Simulation summary

compound; space group; system; theory; remark; result
titanium diffusion in the Ru lattice; -; -; RPBE; the same calculation in r2SCAN missed its lab check; "ΔE_sub of Ti relative to the most stable Ti state there 0.00 eV; energy of the Ti_Ru–V_Ru pair relative to the most stable Ti state there 2.60 eV"
bare Rh(111) slab; -; Co atom (bonded to H and 4 C, and to 3 Rh of the surface) of intact adsorbed CoCp2, adsorption density 1.01 nm⁻²; r2SCAN ΔSCF on r2SCAN+rVV10 geometries; "not checked against measurements; partly dissociated, with a bond stretched by over 18%; includes a rearrangement of the slab; about the mean of a spin-split line; less sure for a transition metal in a compound"; initial-state part of the Co 2p3/2 shift (relative to Co bonded to 7 C in gaseous CoCp(CO)2, after adding the adsorbate-free surface's work function) 0.29 eV
nonpolar orthorhombic Pbcn polymorph of Hf₀.₇₅Zr₀.₂₅O₂ at an Ge cation fraction of 3.12%; -; unstressed, disorder represented by a single Hf₂₃Zr₈GeO₆₄ quasirandom cell; PBEsol; not checked against measurements; calculated energy band gap (counting any defect levels) 4.03 eV
W-substituted α-Ga₂O₃ (R-3c) ([W] = 2.6×10²¹ cm⁻³, 6.25% of Ga sites); -; periodic array of neutral dopants, at the undoped r2SCAN lattice, site symmetry 3; r2SCAN; not checked against measurements; "average W nearest-neighbor distance 2.087 Å; shortest W nearest-neighbor distance 2.063 Å; maximum nearest-neighbor (NN) distance d_max of W 2.112 Å; off-centre displacement of tungsten 0.05 Å; magnetic moment per dopant atom 3 μB; mean nearest-neighbour distance at the substitution site in the pristine host 1.999 Å"
hydroxylated m-HfO₂(1̄11) (2.3 terminal OH and 2.3 μ-OH per nm²); -; band of the Hf-O stretch of OH bonded to Hf and Ru (one mode per cell) at the reacting site after the step O-H* + Ru(EtCp)(dmpd) → O-Ru(EtCp)* + Hdmpd (dmpd = 2,4-dimethylpentadienyl), 1.3 nm² surface cell; rev-vdW-DF2; the product may have lower forms; average bond length for the stretching mode 2.090 Å
perovskite polymorph of GdScO₃; -; (111)-oriented film under +2% biaxial strain, space group P21/c, pseudocubic axes with a ≤ b ≤ c, single domain, 0 K, constant strain; PBEsol; not checked against measurements; "directionally averaged static relative permittivity εr 26.2; through-thickness static relative permittivity 27.6; total (electronic + ionic) dielectric constant along a 24.0; total (electronic + ionic) dielectric constant along b 24.0; static dielectric constant along c 30.6"
OH-terminated α-cristobalite SiO₂(101) with 4.9 OH nm⁻² as single silanols; -; "reaction O-SiH2I* + OH → O-SiHI* + H2O (hydrogen abstraction by a radical; following O-H* + SiH2I2 → O-SiH2I* + HI; the grafted Si is bonded to one O of the surface), cell area 1.63 nm²"; transition-state theory on r2SCAN+rVV10; "not checked against measurements; a lower path may exist; depends by tenths of an eV on whether the radical is hydrogen-bonded; depends on whether the radical takes a hydrogen bond; the saddle may be that of another motion"; "log10(kf/s⁻¹) at 100 °C starting from the adsorbed pre-reaction complex 10.4; log10(kf/s⁻¹) at 200 °C starting from the adsorbed pre-reaction complex 11.0; log10(kf/s⁻¹) at 300 °C starting from the adsorbed pre-reaction complex 11.4; log10(kf/s⁻¹) at 400 °C starting from the adsorbed pre-reaction complex 11.7"
pristine TiN(100); -; one impact of a neutral 5 eV F atom, incident along the normal, aimed at a point 0.1 Å from the highest Ti atom, on a line that passes 0.10 Å from Ti 0.2 Å below the top and 0.10 Å from N 2.2 Å below the top, slab at 0 K; r2SCAN molecular dynamics; "not checked against measurements; one trajectory, not a mean"; "angle of reflection θr of F relative to the normal 17 °; θ_scat of reflected F (measured from the incident direction) 163 °"
Al(CH3CH(CH2)CH3)2Cl adsorbed on Al-terminated NiAl(100); -; -; RPBE//rev-vdW-DF2; the same calculation in rev-vdW-DF2 missed its lab check; "adsorption energy, with more negative values meaning stronger binding -0.72 eV; formation energy taking Al(s), CH₄(g), HCl(g) and H₂(g) as the reference states 4.53 eV"
carbon; #227; substitutional Au atom, charge +1, spin 1, about C3v symmetry, nucleus: C with 4 C at 1.49 to 1.57 Å, 2.6 Å from the atom with the most spin, mean of 6 alike; HSE06; -; "¹³C Fermi contact term a -5.82 MHz; dipolar ¹³C hyperfine coupling constant T (A∥ = a_iso + 2T) 0.80 MHz; Voronoi spin population of the atom 0.011 electrons; Ns↑ − Ns↓ in the atom's PAW sphere -0.002 electrons; integrated p spin density inside the atomic PAW sphere -0.005 electrons"
wurtzite aluminum nitride; #186; Zn-Zr pair (Zn_Al–Zr_Al), charge -1, spin 1/2, about Cs symmetry, nucleus: Al with 4 N at 1.86 to 1.91 Å, 3.32 Å from the atom with the most spin, mean of 2 alike; DD-PBE0 on HSE06 geometries; the isotropic part lacks core polarization; "²⁷Al Fermi contact coupling A_iso 11.7 MHz; ²⁷Al anisotropic hyperfine constant b (A∥ = a + 2b) 1.18 MHz"
wurtzite zinc oxide; -; Mn on the Zn site, charge 0, spin 5/2, about C3v symmetry, nucleus: O with 3 Zn at 1.96 to 1.97 Å and 1 Mn at 2.03 Å, 2.03 Å from the atom with the most spin, mean of 3 alike; r2SCAN on HSE06 geometries; in a test radical the isotropic part was over 25% off the all-electron value; "isotropic ¹⁷O HFCC -8.52 MHz; anisotropic ¹⁷O hyperfine coupling constant b (A∥ = a + 2b) -0.62 MHz"
bare Mo(110); -; band of the symmetric Mo-C stretch of CH3 bonded to three Mo (one mode per cell) at the reacting site before the step Me* + H* → CH4 (earlier: CH4 dissociates at a bond to H), 1.1 nm² cell; PBEsol; such values missed their lab check in r2SCAN+rVV10; ω_harm 406 cm⁻¹
defect complex of N_O and H near the interface of amorphous SiO₂ on amorphous InGaZnO₄; -; 1.3 angstroms inside the InGaZnO₄ (amorphous) from interface 1; HSE06; "one site in one model; shallow levels aren't counted; the passivant doesn't stay bonded at the defect; includes a wider rearrangement of the stack; a more oxidized form may be more stable"; "most stable defect charge state with the Fermi energy at the amorphous InGaZnO₄ valence-band edge 6 e; charge state of lowest formation energy at the conduction band minimum of amorphous InGaZnO₄ 0.00 e"
reaction Al(N(CH₃)₂)3* + ZrBr₄* → Al(N(CH₃)₂)3Br* + ZrBr₃* on Al-terminated D023-ZrAl₃(110); -; -; r2SCAN+rVV10//rev-vdW-DF2; the same calculation in rev-vdW-DF2 missed its lab check; activation barrier with respect to the separately adsorbed reactants 1.44 eV
a (001) superlattice of perovskite SrTiO3 and SrZrO3; -; 2 and 2 cation planes in turn, stress-free, space group Pmc21; r2SCAN+rVV10; not checked against measurements; "average length of the bonds to strontium 2.702 Å; smallest nearest-neighbor distance around Sr 2.511 Å; effective coordination number (ECoN) of Sr 9.3; maximum Sr displacement from the ideal position 0.26 Å; average length of the bonds to titanium 1.933 Å; smallest nearest-neighbor distance around Ti 1.858 Å"
aqueous [Au(CH3N5)2(OH)2]⁺; -; "square planar, singlet, ligand bound by 2 ring N, protonated at ring N ×2; ligand, in any protonation state: 5-aminotetrazolate"; ωB97M-V/SMD//B3LYP-D4 with no outer waters; -; "IAO net charge q(Au) 1.44 e; mean intrinsic atomic orbital charge per 5-aminotetrazolate ligand 0.29 e; average intrinsic atomic orbital (IAO) charge per OH ligand -0.51 e; q_IAO(most positive H) 0.403 e"
dimerized (100) surface of Si₀.₅Ge₀.₅ with (2×1) periodicity and one hydrogen atom adsorbed on each dimer atom; -; "surface Si atom (bonded to H, Si and Ge, and to C of the adsorbate; 0.1 Å above the adsorbate-free surface's top heavy atom) beside reacted C2H2 (inserted into a surface Ge-Si bond), adsorption density 0.82 nm⁻²"; r2SCAN ΔSCF on r2SCAN+rVV10 geometries; "one random arrangement of the alloy; other products may be lower"; "EB(Si 2p3/2) (adsorbate-free surface E_vac = 0, calibrated to one experimental line) 104.33 eV; Si 2p3/2 core-level shift with respect to the substrate line 0.37 eV; initial-state term of ΔEB(Si 2p3/2) relative to the substrate line -0.14 eV; final-state contribution to the Si 2p3/2 core-level shift relative to the substrate peak 0.51 eV"
a-InZnO (In:Zn = 5:1); -; "In atom (bonded to 5 O; 2.00 Å from the defect) at an O vacancy (charge 0; the missing O was bonded to 3 In; nearest metals In at 1.6 Å, In at 1.7 Å, In at 2.0 Å and In at 3.8 Å)"; HSE06 on r2SCAN geometries; "such values missed their lab check, which had only other elements; a learned potential made the glass"; ¹¹⁵In quadrupolar coupling constant C_Q -116 MHz
alpha-Si3N4; P31c; O on N's site, on the 6c site with 3 Si neighbours at a mean 1.73 Å; DD-RSH-CAM; this charge state isn't settled; "minimum O–Si interatomic distance in charge state -3 1.82 Å; off-centre displacement of the O atom at charge -3 1.60 Å"
an intermediate of the gas-phase protolysis Rh(hfac)(CO)2 + N2H4 → Rh(NH2NH)(CO)2 + Hhfac; -; "singlet, whose only reacting bonds are the old H-N and the new Rh-N; Hhfac: hexafluoroacetylacetone (enol), hfac: hexafluoroacetylacetonate"; PW6B95-D3(BJ)//ωB97X-D3(BJ); not checked against measurements; enthalpy change from the free reactants at 298 K 10.0 kJ/mol
Nb₄N₃; #139; vacancy-mediated migration of Ca, substitutional on the Nb site, paired with V_Nb; PBEsol on r2SCAN geometries; "not checked against measurements; activation energies built on it missed their lab check"; "activation energy for migration within the (001) plane 3.45 eV; Em (3D), upper bound 4.78 eV; E_saddle,max (solute hops) − E_min (solute–vacancy pair) 3.35 eV"
nickel monosilicide; #62; vacancy-mediated migration of Cd, at a Si lattice site with a paired Si vacancy, cell axes ordered b < a < c; r2SCAN; not checked against measurements; vacancy–solute binding energy, positive for attraction 0.05 eV
loss of one F atom from adsorbed SiF₃ to the Pt(111) surface, leaving SiF₂* and F*; -; -; rev-vdW-DF2; this method missed its lab check; activation energy from the adsorbed reactant 1.73 eV
ZrC; Fm-3m; Cd migration by the interstitial mechanism; r2SCAN; -; "QTAIM (Bader) net atomic charge of Cd at the saddle point 0.28 e; μ(Cd) at the transition state 0 μB; transition-state relaxation volume 27.9 Å3; d_min(Cd-C) at the TS 2.01 Å; d_min(Cd-Zr) at the TS 2.33 Å"
CuAl2; I4/mcm; free-standing 3.11 nm thick (110) film, 29 atomic layers, both faces Al-terminated and cut 1.35 Å above the next Al layer, with 4.9 F atoms/nm² adsorbed in an ordered layer on the top face, 300 K, current along [001], by projection on atomic spheres; r2SCAN; -; "fraction of the ballistic conductance carried by layer 6 from the top (Al) 1.4 %; fraction of the ballistic conductance carried by layer 7 from the top (Cu) 7.4 %; fraction of the ballistic conductance carried by layer 8 from the top (Al) 1.5 %; fraction of the ballistic conductance carried by layer 9 from the top (Al) 3.2 %; fraction of the ballistic conductance carried by layer 10 from the top (Al) 1.5 %; fraction of the ballistic conductance carried by layer 11 from the top (Cu) 8.0 %"
supported Pd_2 cluster on bare RuAl(110); -; putative global minimum, unreacted with the surface; RPBE; the same calculation in r2SCAN+rVV10 missed its lab check; "average adatom–adatom binding energy per atom of the cluster, isolated-adatom reference (positive = attractive) 0.00 eV; detachment energy of one atom to an isolated adatom 0.01 eV; mean adsorption energy per atom relative to free atoms (positive = exothermic) 3.26 eV"
wurtzite GaN; P63mc; Ag on Ga's site, charge +1, spin 3/2, about C3v symmetry; HSE06; -; "total net spin on silver atoms 0.54 electrons; total net spin on gallium atoms -0.02 electrons; total net spin on nitrogen atoms 2.48 electrons"
SiH3SiH2 adsorbed on Co/Si-terminated CoSi(100) precovered with 3.2 Me-amd per nm²; -; 1.56 nm² cell, Me-amd: N,N'-dimethylacetamidinate; RPBE//rev-vdW-DF2; "the same calculation in rev-vdW-DF2 missed its lab check on clean surfaces; the layer has a lower arrangement that the search missed; the clean surface's cell may differ in width"; adsorption energy relative to that on the clean surface (positive = destabilized) 2.31 eV
a single Co adatom on two layers of pseudomorphic Nb on Ta(110); -; -; RPBE; "the same calculation in r2SCAN+rVV10 missed its lab check on metal adatoms; functionals disagree on its spin; the added element's arrangement is assumed"; adatom binding energy relative to the free atom (negative = bound) -3.876 eV
W(110) surface with a 1/2 ML (2×1) oxygen overlayer in threefold sites; -; "Si atom (in SiH3; bonded to 3 H, and to 3 W of the surface) of the adsorbed product of the step SiH3(NiPr2) → SiH3* + NiPr2*, adsorption density 0.88 nm⁻²"; r2SCAN+rVV10; the product may have lower forms; "minimum bond distance r_min(Si–H) 1.49 Å; maximum Si–H bond length 1.64 Å; shortest Si–W bond length to the surface 2.61 Å; d_max(Si–W) to the surface 3.08 Å; vertical position with respect to the top non-H surface atom prior to adsorption 1.0 Å"
amorphous mixed oxide of indium, gallium and zinc in the atomic proportions 3:2:1; -; "O atom (bonded to 1 Ga and 2 Zn; to 1 In, 1 Ga and 2 Zn without the defect; 2.71 Å from the defect) at interstitial H (charge -1; as H on metal; nearest metals In at 1.8 Å, Zn at 2.1 Å, Ga at 2.7 Å, Zn at 3.1 Å and Ga at 3.5 Å)"; r2SCAN; "such values missed their lab check; a learned potential made the glass; usually not the lowest form at this charge"; "¹⁷O quadrupole coupling C_Q (eQV_zz/h) 4.77 MHz; electric-field-gradient (EFG) asymmetry η 0.55"